DFT results

At the rev-vdW-DF2 level, the Hf(NH)I<sub>3</sub>* fragmentation step giving HfI<sub>3</sub>* + NH* on a HfN(100) slab with an Hf/N mixed termination (remark: this method puts whole depositions too far uphill) shows a reaction energy with each species adsorbed separately of 2.25 eV.
According to RPBE//r2SCAN+rVV10, the reaction O-H* + O-As(NMe2)2* → (O)2As(NMe2)* + HNMe2 (later ligand exchange; following O-H* + As(NMe2)3 → O-As(NMe2)2* + HNMe2; the grafted As is bonded to one O of the surface) on amorphous SiO<sub>2</sub> with a surface OH density of 4.1 nm⁻² (simulation box cross-sectional area: 1.45 nm2) (remark: not checked against measurements; one patch of a glass that a learned potential made) has an energy of reaction including desorption of the gaseous product of -0.07 eV, a ΔE to the adsorbed products (before desorption) of 0.11 eV and an E<sub>des</sub> of the gas-phase product of -0.18 eV.
At the r2SCAN+rVV10 level, the reaction Ta-O + H2S → Ta-SH + H-O of one molecule with one Ta-O bond in Ta<sub>2</sub>O<sub>5</sub> with an amorphous structure (attack on Ta bonded to 6 O, cleaving one 1.94 Å bond to O that bridges 2 Ta at 133°, site chosen for low product energy) (remark: this method missed its lab check on reaction energies; a learned potential made the glass; other bonds change too; the search is unsure in glasses with a metal; the attacked bond doesn't fully break) shows a reaction energy relative to the gas-phase molecule and the pristine glass (negative = exothermic) of -0.15 eV.
According to RPBE//rev-vdW-DF2, the reaction acac* + HCOOH* → Hacac* + HCOO* on Rh(100) (Hacac: acetylacetone (enol), acac: acetylacetonate) (remark: not checked against measurements) has a reaction energy with each species adsorbed separately of -0.49 eV.